GeSiO4 in C2, No. 5, -0.5% axial strain in the [001] direction
functional: LDA
remark: doubtful
mh* (harmonic average over directions): 4.391 mₑ

CuTaS3 in Pnma, No. 62, ε_biax = +2.4% in the (001) plane
functional: PW91
mh* (harmonic average over directions): 1.109 mₑ